| compound | space group | functional | result |
|---|---|---|---|
| Tl5Te3 | I4/mcm, no. 140 | r2SCAN+rVV10 | Bader volume averaged over Tl sites 28.3 Å3; Bader volume averaged over Te sites 37.5 Å3 |
| NbFe8Al3 | P3m1, no. 156 | r²SCAN | Bader volume averaged over Nb sites 14.7 Å3; Bader volume averaged over Fe sites 13.7 Å3; Bader volume averaged over Al sites 10.4 Å3 |
| TlBaPSe4 | P2_1/m, no. 11 | r2SCAN+rVV10 | Bader volume averaged over Tl sites 31.7 Å3; Bader volume averaged over Ba sites 27.0 Å3; Bader volume averaged over P sites 14.5 Å3; Bader volume averaged over Se sites 33.5 Å3 |
| Y11Cu4Zn9 | Cmmm, no. 65 | r²SCAN | Bader volume averaged over Y sites 17.3 Å3; Bader volume averaged over Cu sites 22.0 Å3; Bader volume averaged over Zn sites 26.4 Å3 |
| BiMnFeCmO6 | P21 | r2SCAN+U | Bader volume averaged over Bi sites 16.5 Å3; Bader volume averaged over Mn sites 6.7 Å3; Bader volume averaged over Fe sites 8.7 Å3; ⟨V_Bader⟩(Cm) 16.1 Å3; Bader volume averaged over O sites 11.6 Å3 |
| Sc2RuCu | P4/mmm, no. 123 | r²SCAN | Bader volume averaged over Sc sites 10.8 Å3; Bader volume averaged over Ru sites 23.9 Å3; Bader volume averaged over Cu sites 21.3 Å3 |
| Zn2Al2S5 | P21 | r²SCAN | Bader volume averaged over Zn sites 13.1 Å3; Bader volume averaged over Al sites 5.2 Å3; Bader volume averaged over S sites 30.1 Å3 |
| TlZnP3O9 | Pbcm, no. 57 | r²SCAN | Bader volume averaged over Tl sites 33.4 Å3; Bader volume averaged over Zn sites 8.6 Å3; Bader volume averaged over P sites 2.9 Å3; Bader volume averaged over O sites 16.3 Å3 |
| Cs2BaPbBr6 | P21/c | r2SCAN+rVV10 | Bader volume averaged over Cs sites 40.4 Å3; Bader volume averaged over Ba sites 27.9 Å3; Bader volume averaged over Pb sites 24.9 Å3; Bader volume averaged over Br sites 44.9 Å3 |
| EuZn2Si2O7 | Cmcm, no. 63 | r²SCAN | Bader volume averaged over Eu sites 20.7 Å3; Bader volume averaged over Zn sites 10.5 Å3; Bader volume averaged over Si sites 2.9 Å3; Bader volume averaged over O sites 16.1 Å3 |
| strontium niobium oxynitride (SrNbO2N) | P4mm, no. 99 | r²SCAN | Bader volume averaged over Sr sites 16.8 Å3; Bader volume averaged over Nb sites 9.9 Å3; Bader volume averaged over O sites 13.5 Å3; Bader volume averaged over N sites 16.6 Å3 |
| trinickel diarsenide (Ni3As2) | Ibam, no. 72 | r²SCAN | Bader volume averaged over Ni sites 11.1 Å3; Bader volume averaged over As sites 16.3 Å3 |
| Y5Se6 | C2/m, no. 12 | r2SCAN+rVV10 | Bader volume averaged over Y sites 15.6 Å3; Bader volume averaged over Se sites 33.4 Å3 |
| Y3NiIn3Ga2 | P-62m | r²SCAN | Bader volume averaged over Y sites 16.8 Å3; Bader volume averaged over Ni sites 18.7 Å3; Bader volume averaged over In sites 24.3 Å3; Bader volume averaged over Ga sites 25.9 Å3 |
| Y2Co3Ru | P6_3/mmc, no. 194 | r²SCAN | Bader volume averaged over Y sites 14.4 Å3; Bader volume averaged over Co sites 15.5 Å3; Bader volume averaged over Ru sites 21.0 Å3 |
| RhPt2Ga2 | P-3m1, no. 164 | r²SCAN | Bader volume averaged over Rh sites 16.6 Å3; Bader volume averaged over Pt sites 20.0 Å3; Bader volume averaged over Ga sites 10.2 Å3 |